Calculated properties

We ran DFT (PBEsol) on tetragonal Sc4TiN4 (No. 87) and found that its E_f is -1.83 eV atom⁻¹.